When trigonal RbScVBr<sub>6</sub> in P-31c is calculated with r2SCAN+U+rVV10, the magnetic moment per atom is 0.33 μ_B/atom.
When orthorhombic Cr<sub>2</sub>CoIr<sub>5</sub> in Amm2 is calculated with DFT-r2SCAN, the magnetic moment per atom is 0.10 μ_B/atom.